Compound & Symmetry & Case & Method & Computed bandgap energy [eV] & measured \\
\hline
HfZrN2 & Pmmn & (100) surface, 14.1 Å film & LDA & 0.00 & - \\
alpha-GaHO2 & - & (010) face, 5.9 Å thin film & r²SCAN & 3.60 & GaHO2 (α, Pnma): optical gap 5.27 eV (direct allowed transition, sol-gel dip-coated film on quartz, UV-VIS absorption) \\